With a mean-field microkinetic model on r2SCAN+rVV10//rev-vdW-DF2 (worse than guessing on published processes), we obtain for Rh-on-Rh(111) thermal ALD (Rh(C5H5)(C2H4)2 → O₂ → CH₃OH) (doses: 10 Pa for 2 s then 100 Pa for 10 s then 100 Pa for 10 s, with 5 s purges) (remark: this model missed its lab check; depends on steps whose barriers are unknown; the model has no sink for the precursor's carbon, so any that stays limits growth; the slab's lower magnetic state isn't used; no growth of Rh, with solid C favoured; that may be false, as this functional puts deposition too far uphill) a net Rh growth per cycle (100 °C) of 0.00 atoms/nm².